Calculated properties

Calculations on the Langmuir–Hinshelwood step SiN(CH3)2* + H* → HN(CH3)2* + Si* on Si-terminated Mo5Si3(110) with r2SCAN+rVV10//rev-vdW-DF2 (remark: the same calculation in rev-vdW-DF2 missed its lab check; the saddle is only one stage's, and another may be higher; DFT didn't follow the whole path) yield an ETS − EIS, with the reactants adsorbed separately as the initial state of 2.01 eV. Calculations on the reaction Ru(tmm)* + O* → Ru(CH2C(CH)CH2)* + OH* on Ru(10-11) (tmm: trimethylenemethane) with rev-vdW-DF2 (remark: this method missed its lab check) yield an ETS − EIS, with the reactants adsorbed separately as the initial state of 1.38 eV. With RPBE//rev-vdW-DF2, we obtain for the CH3C(O)CHCHCHCH + O → CH2C(O)CHCHCHCH + OH reaction with all species adsorbed on Ir(211) (remark: the barrier may be too low, as DFT didn't follow the whole path) an ETS − EIS, with the reactants adsorbed separately as the initial state of 1.36 eV. Calculations on the N2H4 + Br → NH2NH + HBr reaction with all species adsorbed on Mo(111) with RPBE//rev-vdW-DF2 yield an ETS − EIS, with the reactants adsorbed separately as the initial state of 1.56 eV.